Calculated properties

* ordered Hg0.2Cd0.8Te (No. 160), free carriers (electrons): HSE06+SOC Seebeck coefficient α for a doping density of 1e+18/cm³ at 300 K -172 uV/K, Seebeck coefficient α for a doping density of 1e+19/cm³ at 300 K -55 uV/K